Computed values

monoclinic Au3Bi4 (C2/m) by r2SCAN+rVV10 -> plasma energy 6.44 eV, square root of the mean-square Fermi velocity 9.87 ×10⁵ m/s, product of resistivity and mean free path 12.2 ×10⁻¹⁶ Ω m², ω_p,min 5.87 eV, largest principal value of ω_p 6.72 eV, ρ × λ (best axis) 11.0 ×10⁻¹⁶ Ω m²
Ba3Rh7P2 (R-3m) by r²SCAN -> plasma energy 3.04 eV, square root of the mean-square Fermi velocity 3.25 ×10⁵ m/s, product of resistivity and mean free path 18.9 ×10⁻¹⁶ Ω m², ω_p,min 2.88 eV, largest principal value of ω_p 3.34 eV, ρ × λ (best axis) 15.1 ×10⁻¹⁶ Ω m²
La2Ni4IrSb3 (P-4m2) by r²SCAN -> plasma energy 2.55 eV, square root of the mean-square Fermi velocity 2.54 ×10⁵ m/s, product of resistivity and mean free path 21.5 ×10⁻¹⁶ Ω m², ω_p,min 1.15 eV, largest principal value of ω_p 3.02 eV, ρ × λ (best axis) 15.8 ×10⁻¹⁶ Ω m²
cubic CuNiTe (F-43m) by r²SCAN -> plasma energy 5.68 eV, square root of the mean-square Fermi velocity 6.34 ×10⁵ m/s, product of resistivity and mean free path 9.81 ×10⁻¹⁶ Ω m²
Nb4Pt (C2/m) by r²SCAN -> plasma energy 4.78 eV, square root of the mean-square Fermi velocity 4.43 ×10⁵ m/s, product of resistivity and mean free path 10.2 ×10⁻¹⁶ Ω m², ω_p,min 4.56 eV, largest principal value of ω_p 5.13 eV, ρ × λ (best axis) 8.87 ×10⁻¹⁶ Ω m²
monoclinic La3Zn2Si2 (C2/m) by r²SCAN -> plasma energy 3.01 eV, square root of the mean-square Fermi velocity 3.62 ×10⁵ m/s, product of resistivity and mean free path 20.9 ×10⁻¹⁶ Ω m², ω_p,min 2.65 eV, largest principal value of ω_p 3.54 eV, ρ × λ (best axis) 15.2 ×10⁻¹⁶ Ω m²
BaIn2Sn2 (I4/mmm) by r²SCAN -> plasma energy 3.90 eV, square root of the mean-square Fermi velocity 6.77 ×10⁵ m/s, product of resistivity and mean free path 24.0 ×10⁻¹⁶ Ω m², ω_p,min 2.23 eV, largest principal value of ω_p 4.51 eV, ρ × λ (best axis) 18.7 ×10⁻¹⁶ Ω m²
MnRh4Al5 (P4/mmm) by r²SCAN -> plasma energy 3.91 eV, square root of the mean-square Fermi velocity 5.57 ×10⁵ m/s, product of resistivity and mean free path 20.5 ×10⁻¹⁶ Ω m², ω_p,min 3.67 eV, largest principal value of ω_p 4.02 eV, ρ × λ (best axis) 18.8 ×10⁻¹⁶ Ω m²
monoclinic Ba3YTe4 (P2/c) by r2SCAN+rVV10 -> plasma energy 2.69 eV, square root of the mean-square Fermi velocity 5.75 ×10⁵ m/s, product of resistivity and mean free path 40.0 ×10⁻¹⁶ Ω m², ω_p,min 2.56 eV, largest principal value of ω_p 2.87 eV, ρ × λ (best axis) 35.7 ×10⁻¹⁶ Ω m²
CrMnRhZn (F-43m) by r²SCAN -> plasma energy 4.68 eV, square root of the mean-square Fermi velocity 5.77 ×10⁵ m/s, product of resistivity and mean free path 13.3 ×10⁻¹⁶ Ω m², spin polarization P of the electric current 54 %
cubic Ta2MoIr (Fm-3m) by r²SCAN -> plasma energy 4.69 eV, square root of the mean-square Fermi velocity 4.42 ×10⁵ m/s, product of resistivity and mean free path 10.5 ×10⁻¹⁶ Ω m²
orthorhombic Mg6Zn5Sn (Immm) by r²SCAN -> plasma energy 7.88 eV, square root of the mean-square Fermi velocity 11.5 ×10⁵ m/s, product of resistivity and mean free path 9.60 ×10⁻¹⁶ Ω m², ω_p,min 7.42 eV, largest principal value of ω_p 8.25 eV, ρ × λ (best axis) 8.83 ×10⁻¹⁶ Ω m²
skutterudite PrOs4Sb12 by r²SCAN -> plasma energy 1.96 eV, square root of the mean-square Fermi velocity 2.43 ×10⁵ m/s, product of resistivity and mean free path 36.0 ×10⁻¹⁶ Ω m²
tetragonal Y2Ru3RhSi4 (P-4m2) by r²SCAN -> plasma energy 4.57 eV, square root of the mean-square Fermi velocity 5.83 ×10⁵ m/s, product of resistivity and mean free path 14.7 ×10⁻¹⁶ Ω m², ω_p,min 4.06 eV, largest principal value of ω_p 5.46 eV, ρ × λ (best axis) 11.2 ×10⁻¹⁶ Ω m²
tetragonal ZnGaAl (I4mm) by r²SCAN -> plasma energy 11.63 eV, square root of the mean-square Fermi velocity 15.8 ×10⁵ m/s, product of resistivity and mean free path 6.03 ×10⁻¹⁶ Ω m², ω_p,min 11.18 eV, largest principal value of ω_p 11.84 eV, ρ × λ (best axis) 5.88 ×10⁻¹⁶ Ω m²
orthorhombic NaCdGe (Imm2) by r²SCAN -> plasma energy 3.23 eV, square root of the mean-square Fermi velocity 5.73 ×10⁵ m/s, product of resistivity and mean free path 28.8 ×10⁻¹⁶ Ω m², ω_p,min 2.93 eV, largest principal value of ω_p 3.58 eV, ρ × λ (best axis) 21.4 ×10⁻¹⁶ Ω m²
monoclinic Pd4P (Pm) by r²SCAN -> plasma energy 2.48 eV, square root of the mean-square Fermi velocity 3.18 ×10⁵ m/s, product of resistivity and mean free path 27.6 ×10⁻¹⁶ Ω m², ω_p,min 1.83 eV, largest principal value of ω_p 2.84 eV, ρ × λ (best axis) 22.6 ×10⁻¹⁶ Ω m²
tetragonal Mg6RhZn (I4/mmm) by r²SCAN -> plasma energy 5.98 eV, square root of the mean-square Fermi velocity 9.31 ×10⁵ m/s, product of resistivity and mean free path 13.4 ×10⁻¹⁶ Ω m², ω_p,min 4.59 eV, largest principal value of ω_p 6.57 eV, ρ × λ (best axis) 11.4 ×10⁻¹⁶ Ω m²
monoclinic La5Pd2Au5 (C2/m) by r²SCAN -> plasma energy 3.02 eV, square root of the mean-square Fermi velocity 3.90 ×10⁵ m/s, product of resistivity and mean free path 22.4 ×10⁻¹⁶ Ω m², ω_p,min 2.30 eV, largest principal value of ω_p 3.61 eV, ρ × λ (best axis) 16.1 ×10⁻¹⁶ Ω m²
tetragonal Sr2RhIr3As4 (P-4m2) by r²SCAN -> plasma energy 3.56 eV, square root of the mean-square Fermi velocity 4.67 ×10⁵ m/s, product of resistivity and mean free path 19.5 ×10⁻¹⁶ Ω m², ω_p,min 1.40 eV, largest principal value of ω_p 4.24 eV, ρ × λ (best axis) 13.7 ×10⁻¹⁶ Ω m²
monoclinic Ba4IrAg (C2/c) by r²SCAN -> plasma energy 1.24 eV, square root of the mean-square Fermi velocity 2.66 ×10⁵ m/s, product of resistivity and mean free path 91.2 ×10⁻¹⁶ Ω m², ω_p,min 1.19 eV, largest principal value of ω_p 1.32 eV, ρ × λ (best axis) 77.8 ×10⁻¹⁶ Ω m²
monoclinic Mg2CuGe2 (C2/m) by r²SCAN -> plasma energy 4.74 eV, square root of the mean-square Fermi velocity 7.82 ×10⁵ m/s, product of resistivity and mean free path 18.1 ×10⁻¹⁶ Ω m², ω_p,min 3.83 eV, largest principal value of ω_p 5.47 eV, ρ × λ (best axis) 14.2 ×10⁻¹⁶ Ω m²
monoclinic Sc6AlP2Se3 (C2/m) by r²SCAN -> plasma energy 2.97 eV, square root of the mean-square Fermi velocity 4.54 ×10⁵ m/s, product of resistivity and mean free path 27.0 ×10⁻¹⁶ Ω m², ω_p,min 2.56 eV, largest principal value of ω_p 3.19 eV, ρ × λ (best axis) 24.4 ×10⁻¹⁶ Ω m²
Ta5Rh4Ir (P4/mmm) by r²SCAN -> plasma energy 6.94 eV, square root of the mean-square Fermi velocity 6.42 ×10⁵ m/s, product of resistivity and mean free path 6.84 ×10⁻¹⁶ Ω m², ω_p,min 6.41 eV, largest principal value of ω_p 7.19 eV, ρ × λ (best axis) 6.28 ×10⁻¹⁶ Ω m²